Formula	System	Functional	Remark	E_LUMO − E_vac of the slab (after the step, any gaseous product desorbed) [eV]
H/Ge(111) at a coverage of one H on every top-layer Ge atom	etch step (*Ge)Ge(OH)3 + HCl(g) → *GeH + GeCl(OH)3(g) (HCl breaking the last Ge-Ge back bond), 1.25 nm² cell	HSE06-D3(BJ)//r2SCAN+rVV10	its k-points omit Γ, so the gap may be too wide	-3.05